Computed values

Crystal & Symmetry & Case & Method & Remark & Result \\
\hline
Pt₂Li & Fd3̄m, cubic & r²SCAN geometry & LAK + Boltzmann transport with a constant mean free path & the same calculation in r2SCAN missed its lab check & normal Hall coefficient at 295 K (low field, negative for n-type conduction) 1.70 ×10⁻¹⁰ m³/C \\
cyclo[CH2CHCHCHCH2CHCHCH] adsorbed on Rh(111) & - & - & rev-vdW-DF2 & this method missed its lab check & formation energy w.r.t. CH₄(g) + H₂(g) 6.11 eV \\
quartz (silica) & P3₂21, trigonal & substitutional Se on the O site, charge +1, spin 1/2, about C1 symmetry, nucleus: O with 2 Si at 1.60 to 1.63 Å, 2.96 Å from the atom with the most spin & HSE & - & ¹⁷O HFC principal value A_ii (lowest in magnitude) -1.47 MHz; ¹⁷O HFC principal value A_ii (second largest in magnitude) -1.62 MHz; ¹⁷O principal hyperfine coupling constant (largest in magnitude) -13.5 MHz; A_iso^core(¹⁷O) 3.00 MHz \\
a-InGaZnO₄ (cooling rate 270 K/ps) & - & O atom (bonded to 3 In and 1 Zn at 2.10 to 2.27 Å), quenched structure 1, no defects & LAK on r2SCAN geometries & such values missed their lab check; a learned potential made the glass & ¹⁷O quadrupole coupling C_Q (eQV_zz/h) -3.04 MHz \\